Simulation summary

the reactant complex of the gas-phase protolysis TiBr4 + CH3SH → Ti(CH3S)Br3 + HBr (singlet) was studied in PW6B95-D3(BJ)//ωB97X-D3(BJ) (remark: not checked against measurements), where its enthalpy relative to the separated reactants at 298 K equals -35.3 kJ mol⁻¹.